First-principles data

crystal  symmetry  system  theory  remark  E$_{em}$ for hole capture at q = 0 (vertical, if radiative) [eV]  E$_{opt}$ (vertical), hole photoionization to the valence band from charge +1 [eV]
monoclinic HfO2  P21/c  interstitial Ru, net spin 1 μB at charge +1 and 0 μB at charge 0  DFT (r2SCAN)  the host also self-traps holes; such energies were too low in their lab check  2.17  3.94